* Ti(CH3C(CH2)CH3)F3 adsorbed on Al-terminated γ-TiAl(110): rev-vdW-DF2 longest Ti-F bond length within the adsorbate 2.06 Å